Simulation summary

At the optB86b-vdW level, a 3-layer stack of MoS2 in AbA BcB CaC stacking (sites lettered from the bottom, anions in capitals) (remark: not checked against measurements) shows a valence band maximum with respect to the top-surface vacuum level of -5.618 eV and an E_CBM − E_vac (top side) of -4.520 eV.